First-principles data

When BAlSb2 in R3m is calculated with DFT-PBE, the atomic volume is 24.2 A^3/atom.

We ran DFT-PBEsol on FeAu7 in Fm-3m (remark: not the ground state) and found that its theoretical density is 17.98 g cm⁻³, its mean NN distance is 2.861 angstrom, its unit-cell edge length a is 8.093 angstrom and its average nearest-neighbor distance at the 12-coordinate Fe site is 2.861 angstrom.

When rhombohedral AlBiO$_3$ in R3c (+5.4% shear strain between [0001] and [1-100]) is calculated with AM05, the theoretical minimum vertical band gap is 2.882 eV.

We ran RPBE on In$_2$PAs in Pmn2$_1$ (+1% uniaxial strain along [100], other dimensions held) (remark: doubtful: the gap is so narrow that the bands may be crossed or inverted) and found that its theoretical minimum vertical band gap is 0.023 eV.

When HfBaSi3O9 in P-6c2 (-0.8% biaxial strain parallel to (0001)) is calculated with DFT-PBEsol, the theoretical minimum vertical band gap is 5.065 eV.

When TiPTe3 in R-3 is calculated with hybrid DFT (HSE06), the maximum local spin moment is 1.061 μ_B.

We ran DFT (LDA) on Pt$_6$FeMn in P4/mmm (remark: doubtful: it includes the strain energy of another functional's geometry) and found that its ΔE$_f$ is -0.20 eV atom⁻¹.

When 1T-nickel ditelluride (-1% biaxial strain in the (0001) plane) is calculated with PBE+D3(BJ), the unit-cell edge length a is 3.801 angstrom, the c-axis lattice parameter is 5.162 angstrom, the theoretical density is 8.069 g cm⁻³, the mean NN distance is 2.565 angstrom, the shortest Te–neighbor distance in the first coordination shell is 2.565 angstrom and the first-shell Te bond distance (max.) is 2.565 angstrom. Experiment gives unstrained NiTe2 (CdI2 type, P-3m1) a = 3.861, c = 5.297 Å. Experiment gives unstrained NiTe2 (melonite, P-3m1) a density of 7.72 g/cm³.